Computed values

Calculations on a Zn atom (bonded to 4 O and 1 H; to 4 O without the defect; 2.14 Å from the defect) at interstitial H (charge -1; as H on metal; nearest metals Ga at 1.7 Å, Zn at 1.8 Å, Zn at 2.1 Å, Zn at 3.3 Å and Ga at 3.7 Å) in amorphous InGaZnO4 with a low mass density of 5.53 g cm⁻³ with r2SCAN meta-GGA (remark: not checked against measurements; a learned potential made the glass; usually not the lowest form at this charge; includes a lasting rearrangement of the glass; without the cell's charged background, about 0.2 eV higher per unit of positive charge; with the core hole its sign may differ) yield a ΔE_B(Zn 1s, initial state) with respect to the pristine-film Zn average of -0.61 eV and a Zn 1s binding energy shift in the initial-state approximation, relative to the same atom without the defect of 0.01 eV.